{"formula": "ZrOTe", "sg": "P4/nmm, #129", "case": "2D sheet, 2-layer-thick film", "xc": "HISS+SOC", "calculated band gap [eV]": 1.39}
{"formula": "AgCaBa4", "sg": "P4/mmm, #123", "xc": "HSE06", "calculated band gap [eV]": 0.00}
{"formula": "Pd8SbSe2", "sg": "C2/m, #12", "case": "(100) surface plane, d_slab = 20.9 Å", "xc": "HSE06", "calculated band gap [eV]": 0.00}
{"formula": "Hf3TaNb2C6", "sg": "C2/m", "case": "(010) surface, 9.6 Å film", "xc": "HSE06", "calculated band gap [eV]": 0.00}
{"formula": "zircon-type ytterbium arsenate", "xc": "HSE06", "remark": "4f levels left out", "calculated band gap [eV]": 6.00}
{"formula": "ZrTl4Se4", "sg": "C2/m, #12", "case": "2D sheet, 1L nanosheet", "xc": "r2SCAN+rVV10", "calculated band gap [eV]": 1.57}
{"formula": "Al4PtGe", "sg": "P4/mmm, #123", "xc": "HISS+SOC", "calculated band gap [eV]": 0.00}
{"formula": "GaAgSc", "sg": "Immm, #71", "xc": "vdW-DF2", "calculated band gap [eV]": 0.00}